Computed values

Calculations on the etch step (*Ge)(*Si)(*SiH)SiF + HF(g) → (*Ge)(*Si)SiF2 + *SiH2 (HF breaking the Si-Si dimer bond; Ge in place of one of the site's Si neighbours) on Si(100)-(2×1):H with one H on each dimer atom (1.18 nm² cell) with ωB97M-V//r²SCAN+rVV10 with a CCSD(T) cluster correction (remark: not checked against measurements) yield an adsorption energy before reaction (negative if bound) of -0.35 eV and a reaction energy (from the separated reactants to the product) of -1.57 eV.

With RPBE//r²SCAN+rVV10, we obtain for the etch step (*O)2Si(CH3)2 + H2O(g) → (*O)2Si(CH3)(OH) + CH4(g) (H2O replacing CH3) on amorphous SiO2 with 4.1 Si-CH3 per nm² (at the Si that starts bonded to O at 1.64, O at 1.65, C at 1.84 and C at 1.85 Å, whose 1.85 Å bond breaks, 1.45 nm² cell) (remark: not checked against measurements; one patch of a glass that a learned potential made; one site of one small amorphous model) an adsorption energy before reaction (negative if bound) of -0.04 eV and a reaction energy (from the separated reactants to the separated products, at the best site found) of -1.97 eV.